Simulation summary

| Compound | Space group | Case | experimental value | Functional | Remark | Calculated smallest direct gap [eV] |
|---|---|---|---|---|---|---|
| γ-CsPbI$_{3}$ | Pnma, no. 62 | -0.5% biaxial strain in the (001) plane | - | PBEsol | - | 2.432 |
| CaHg$_{2}$Zn$_{2}$Se$_{5}$ | I$\bar{4}$m2, no. 119 | - | - | GW (G0W0@r²SCAN) | - | 1.371 |
| Ag$_{2}$Zn$_{2}$AlGaTe$_{6}$ | P1, no. 1 | at 1.5 GPa | - | r²SCAN | - | 0.796 |
| zinc-blende AlSb | - | -3% uniaxial strain along [111] | unstrained AlSb (zincblende, F-43m): smallest direct gap 2.32 eV (77 K, optical) | HSE06 | - | 2.067 |
| BaLu$_{2}$O$_{4}$ | Cmcm, no. 63 | - | - | LDA | - | 2.645 |
| ScGe$_{2}$InSeS$_{4}$ | Cm, no. 8 | - | - | GW (G0W0@r²SCAN) | - | 1.580 |
| InAl$_{4}$P$_{4}$Sb | R3m, no. 160 | -3% uniaxial strain along [11-20] | - | M08-HX | - | 3.527 |
| BeAu$_{2}$SnS$_{4}$ | I$\bar{4}$, no. 82 | on the lattice of BeAg2SnS4 | - | B1WC | - | 0.895 |
| NaLi$_{2}$F$_{3}$ | I4/mmm, no. 139 | - | - | DD-r²SCANH | - | 12.43 |
| Mg$_{2}$Zn$_{3}$S$_{3}$Se$_{2}$ | R3m, no. 160 | - | - | PBEsol | - | 1.656 |
| Li2O | Fm-3m | +4.5% uniaxial strain along [001] | - | DSH | - | 8.949 |
| ScInS2 | P63/mmc | -4.5% biaxial strain in the (0001) plane, other dimensions held | - | PBEsol | doubtful: the gap is so narrow that the bands may be crossed or inverted | 1.322 |
| HfZr$_{2}$TiO$_{8}$ | P$\bar{4}$2m, no. 111 | +1% biaxial strain in the (100) plane, other dimensions held | - | evGW@r²SCAN | - | 6.124 |
| Ca2AlAsO6 | Fm-3m | on the lattice of Sr2AlAsO6 | - | HSE06 | - | 3.279 |
| KNaMg$_{2}$Sn$_{4}$O$_{10}$F$_{2}$ | C2/m, no. 12 | - | - | HSE06 | - | 3.756 |
| Li$_{7}$TaO$_{6}$ | R3, no. 146 | +1.2% uniaxial strain along [0001] | - | QSGW | - | 8.392 |